Computed values

- TiNi2Pt intermetallic (space group P4/mmm), +3% (001) biaxial strain: DFT-LDA mean Fermi velocity 1.608 10⁵ m/s
- RuGe2 (ruthenium germanide) (space group P4/mmm), in the RuSi2 lattice: OFR2 (remark: doubtful) mean Fermi velocity 3.889 10⁵ m/s
- Te2Se (space group P-3m1): r2SCAN meta-GGA mean Fermi velocity 6.157 10⁵ m/s
- PtCoO2 (platinum cobalt oxide) (space group R-3m): DFT (PBEsol) (remark: doubtful) mean Fermi velocity 5.793 10⁵ m/s
- MgIn3 intermetallic (space group Pm-3m): r2SCAN meta-GGA (remark: doubtful) mean Fermi velocity 13.55 10⁵ m/s
- AuVTe2 (gold vanadium telluride) (space group R-3m), external pressure of 15 GPa: DFT-LDA (remark: doubtful) mean Fermi velocity 2.895 10⁵ m/s
- TiPo (space group P63/mmc): PBEsol+SOC mean Fermi velocity 1.212 10⁵ m/s
- MgPd2Ag intermetallic (space group Fm-3m): optB88-vdW (remark: doubtful) mean Fermi velocity 9.138 10⁵ m/s